DFT results

With HSE, we obtain for Ba2SrReO6 [C2/m] a DOS near E_F (about ±0.4 eV) of 0.429 states/eV per atom.
With rVV10, we obtain for Ag2Cu3 [P4/nmm] a DOS near E_F (about ±0.4 eV) of 0.295 states/eV per atom.
With GGA-PBEsol, we obtain for the (110) surface plane of Mg2Sc3Ni2 [Cmmm] (3.6-Å-thick slab) an average nearest-neighbor distance ⟨d_NN⟩ of 2.588 Å, a distance between the top and bottom atomic planes of the slab of 2.917 Å and a minimum interatomic distance of 2.444 Å.
With HSE, we obtain for Ni substituting for Ge (site 1 of 2) in Ge [P43212] (1 in 48) (remark: doubtful) a substitution energy E_sub of 1.40 eV.
Calculations on Ge substituting for Bi in PbBiO2Cl [P21/m] (1 in 8) with r²SCAN yield a substitution energy E_sub of 0.85 eV.
With PBEsol+DMFT, we obtain for WMo3S6Te2 [P3m1] a largest lasting magnetic moment of any d shell in the paramagnetic regime of 0.028 μB and a max. instantaneous d moment of 1.755 μB.
With rMS-RPBEl, we obtain for CoNiTe4 [C2/m] (remark: doubtful: it includes the strain energy of another functional's geometry) a formation energy per atom of -0.27 eV atom⁻¹.
Calculations on the (100) surface plane of Ir3CuZn4 [I4/mmm] (6.3-Å-thick slab) with r2SCAN+SOC (remark: doubtful) yield a DOS near E_F (about ±0.2 eV) of 0.517 states/eV per atom.
Calculations on the (11-20) surface plane of MgCu2Se2 [R-3m] (15.7-Å-thick slab) with r2SCAN+D3(BJ)-ATM yield a computed minimum direct band gap of 0.918 eV.
Calculations on the (100) surface plane of Fe5Co3 [I4/mmm] (5.9-Å-thick slab) with GGA-PBEsol yield a DOS near E_F (about ±0.2 eV) of 0.831 states/eV per atom, a spin polarisation of the electronic states near the Fermi level of -45.54 % and a maximum atom-resolved spin moment of 2.819 μB.
Calculations on the (110) surface of Ru2PtGa3 [P4/mmm] (8.6 Å film) with HSE (remark: doubtful: it includes the strain energy of another functional's geometry) yield a surface energy per unit area of 1.70 J/m^2.
Calculations on Al substituting for Sn in Hf5SnSb2 [C2/c] (1 in 4) with r²SCAN yield a cell length a of 12.37 Å, a lattice parameter b of 11.01 Å, a c lattice constant of 5.621 Å, an average bond length at the dopant site (10 nearest neighbors) of 2.867 Å and a lattice volume change on a per-atom basis of -0.984 %.
With r²SCAN, we obtain for a neutral P vacancy (site 2 of 5) in In3Al3P5As [P1] (24-atom cell) a computed maximum gap around the Fermi energy of 0.411 eV and a computed electronic gap between occupied and empty levels of 0.000 eV.
Calculations on the (11-20) surface of Ta7Mo [R-3m] (6.9 Å film) with EAM (force field) yield a surface energy per unit area of 2.04 J/m^2.
Calculations on the (11-20) surface plane of In3AlN3P [P3m1] (3.5-Å-thick slab) with r²SCAN yield a surface energy per unit area of 0.58 J/m^2.
With r²SCAN, we obtain for a neutral Te-on-Cd antisite (next to 4 S) in Cd3ZnS2Te2 [Pmm2] (32-atom cell) a total magnetization of the cell of 2 μB and a maximum atom-resolved spin moment of 0.703 μB.
With HISS, we obtain for the (101) surface plane of BeAg2I4 [I-42m] (5.6-Å-thick slab) a computed minimum direct band gap of 4.413 eV.
Calculations on Hg2Mg2Zn2SSe5 [Cm] with HSE yield a mixing enthalpy with respect to Cm Hg2Zn4SSe5 and Cm Hg2Mg4SSe5 of 4.122 meV per atom.
Calculations on the (10-11) surface plane of Pd2CuIn4 [R-3m] (3.6-Å-thick slab) with HSE yield a computed band-gap energy of 0.00 eV.
Calculations on Ca2IrPdZn [Imm2] with PET-MAD-S 1.6 (machine-learned potential) yield an average volume per atom of 20.5 Å^3/atom.
With HISS, we obtain for Si-site Ir (Ir_Si) in Mn5Si3-type Ti5Si3 (on 1 of 12 sublattice sites) a DOS near E_F (about ±0.4 eV) of 0.433 states/eV per atom.
With GGA-PBEsol, we obtain for a neutral O-site vacancy (V_O) (next to 2 Ga and 1 Ta) in Ga2TaSbO8 [Cmmm] (24 atoms per supercell) a computed maximum gap around the Fermi energy of 1.392 eV and a computed electronic gap between occupied and empty levels of 0.000 eV.
Calculations on a (10-10) film of Ti6NiAs2 (about 12 Å thick (on the ordered crystal's own axes), with Zr for the outermost Ti) with GGA-PBEsol yield a DOS near E_F (about ±0.2 eV) of 0.900 states/eV per atom, a spin polarisation of the electronic states near the Fermi level of 1.52 % and a maximum atom-resolved spin moment of 0.253 μB.
With TM, we obtain for Rh-site Pt (Pt_Rh) in YRh4Ge2 [P42/mnm] (on 1 of 16 sublattice sites) (remark: doubtful: it includes the strain energy of another functional's geometry) a substitution energy E_sub of -0.15 eV.
With TASK, we obtain for Al-site Cd (Cd_Al) in LuAlO3 [Imma] (on 1 of 8 sublattice sites) a total magnetization of the cell of 0.999 μB and a maximum atom-resolved spin moment of 0.142 μB.
With GGA-PBEsol, we obtain for Sc substituting for Ti (site 1 of 2) in TaTi3C4 [Cmmm] (1 in 12) a substitution energy E_sub of 0.79 eV.
With r2SCAN+D3(BJ), we obtain for a nanosheet of TaNi2Te2 [Pnma] (2 monolayers) an average nearest-neighbor distance ⟨d_NN⟩ of 2.501 Å, a vertical height h between the lowest and highest atoms of 14.06 Å and a mean interlayer d-spacing of 8.624 Å.
With vdW-DF3-opt1, we obtain for Ga-site Zn (Zn_Ga) (site 1 of 2) in GaB2P3 [P3m1] (on 1 of 8 sublattice sites) (remark: doubtful: it includes the strain energy of another functional's geometry) a substitution energy E_sub of -0.21 eV.
Calculations on the (11-20) surface of BaSrIrGa [R3m] (8.7 Å film) with HSE (remark: doubtful: it includes the strain energy of another functional's geometry) yield a surface energy per unit area of 0.54 J/m^2.
With rev-vdW-DF2, we obtain for the (11-20) surface plane of LaAu2AgAl2 [P-3m1] (11.0-Å-thick slab) (remark: doubtful: it includes the strain energy of another functional's geometry) a surface energy per unit area of 1.21 J/m^2.
With HLE17, we obtain for the (001) surface plane of TlAt [Fm-3m] (3.5-Å-thick slab) a computed band-gap energy of 3.12 eV.
Calculations on a neutral In-site vacancy (V_In) (next to 9 In and 3 Sn) in In5Sn [R32] (24 atoms per supercell) with GGA-PBEsol yield an average displacement of first-nearest-neighbor atoms away from the defect site of -0.067 Å and a largest displacement of a host atom of 0.138 Å.